At the r2SCAN-L level, hexagonal Ti3Pt3Ge2Si (P-62m) shows an average volume per atom of 16 Å³ per atom.
According to HSE06, monoclinic CdHgSSe (Cm) has a computed width of the largest electronic gap close to EF of 0.808 eV and a computed E_gap (HOMO-LUMO) of 0.808 eV.
At the LDA level, a two-dimensional crystal of rhombohedral InS (R-3m) (3 ML) shows an ionisation energy of 6.2 eV.
According to r2SCAN, trigonal Sr4Ir2O9 (P-3m1) has a theoretical density of 6.668 g/cm3, an average distance from each atom to its closest neighbor of 2.121 Å, a unit-cell parameter a of 5.705 Å, a unit cell dimension c of 7.766 Å and an average distance from Sr to its 6 nearest neighbors of 2.677 Å.
According to HSE06, In(Ta) in double perovskite Sr2AlTaO6 (1 out of 4) (remark: doubtful) has a M_tot per cell of 0.500 μ_B and a max. atomic spin moment ms of 0.047 μ_B.
At the N12-SX level, the (010) orthorhombic KNaC2 surface (Pnma) (13.6 Å slab) shows a computed band gap Eg of 4.4 eV.
According to PBEsol, the (11-20) surface of KVSe2 (P63/mmc) (5.2 Å film) (remark: doubtful: the cells may differ in a second way, such as a distortion that only some of them made, so their differences needn't come from the stated change) has an ionisation energy of 3.7 eV.
At the PBEsol level, S(N) (site 2 of 3) in triclinic Ca2MoN3 (P-1) (1 out of 18) shows a substitution energy E_sub of 0.5 eV.
At the PET-OMAD-S (machine-learned potential) level, orthorhombic BaSr2Au3In9 (Fmm2) shows a transverse sound velocity vt of the polycrystalline aggregate of 1.575 km s⁻¹ and a ΘD (elastic) of 176.9 K.
According to HSE06, N(i)⁰ in tetragonal Ca2ScPd4Ge3 (P-4m2) (30-atom supercell) has a density of states within about 0.4 eV of the Fermi energy of 0.408 states/eV per atom.
According to PET-OMat-S (machine-learned potential), Cu(Fe) in cubic BaFeAl3 (Pm-3m) (1 out of 7) has a substitution energy E_sub of 1.5 eV.
According to PBEsol, rhombohedral SrPtAuIn (R3m) has a density of states within about 0.4 eV of the Fermi energy of 0.401 states/eV per atom.
At the OFR2 level, YScPt (P31m) shows a density of states within about 0.4 eV of the Fermi energy of 0.983 states/eV per atom.
At the PET-OMat-S (machine-learned potential) level, orthorhombic HfNb2Sb (Cmcm) shows an enthalpy of formation of -0.3 eV/atom.
According to PBEsol, Xe(i)⁰ in trigonal RaMnTeO6 (P312) (27-atom cell, chemical potentials of the pure elements) has a formation energy E_f of 4.2 eV.
According to HSE06, Pb(Mg) in trigonal Ca2MgCu2 (P-3m1) (1 out of 6) has a density of states within about 0.4 eV of the Fermi energy of 0.548 states/eV per atom.